Computed values

Ag2 Ba2 Ga1 Pb1 Zn4 [#5], uniaxial [010] strain of -0.8% by r2SCAN -> unit-cell edge length a 6.764 angstrom, lattice parameter b 10.46 angstrom, lattice parameter c 6.766 angstrom, ρ_calc 7.141 g/cc, mean NN distance 2.802 angstrom, distance from gallium to the closest atom in its first coordination shell 2.511 angstrom